Calculated properties

RPBE//r2SCAN+rVV10 gives the reaction SiH4(g) → SiH3* + H* (dissociative adsorption) at two bonded surface atoms (bare Ge and bare Ge) on otherwise hydrogen-covered silicon (110) surface (1.25 nm² surface cell) (remark: not checked against measurements) a precursor-state adsorption energy before reaction (negative = bound) of 0.18 eV and a reaction energy from separated reactants to product of -0.93 eV.